crystal & case & method & remark & result \\
\hline
interstitial P in the subsurface region of the Si-terminated h-MoSi2(10-11) surface & areal phosphorus concentration 1.4 nm⁻², lowest-energy configuration with the atom 2.15–4.3 Å below the surface & r2SCAN+rVV10 on rescaled rev-vdW-DF2 geometries & the same calculation in rev-vdW-DF2 missed its lab check on pure metals; metastable, as a structure with a displaced host atom lies over 1 eV lower & absorption energy of P relative to PH3(g) − 3/2 H2(g) (negative = exothermic) 4.36 eV; energy relative to adsorbed P 5.68 eV \\
amorphous InGaZnO4 with 6.9 OH per nm² & band of the bend of OH bonded to Hf and In (the higher in wavenumber of 2 such; one mode per cell) at the reacting site before the step O-HfCl3* + H2O → O-HfCl2(OH)* + HCl (earlier: HfCl4 binds at O-H and loses Cl as HCl), 1.2 nm² cell & r2SCAN+rVV10 & such values missed their lab check in r2SCAN+rVV10; one small patch, and a learned potential made the glass; other bonds also changed, which the equation doesn't show & harmonic frequency 1218 1/cm; ω_harm (D in place of H) 881 1/cm \\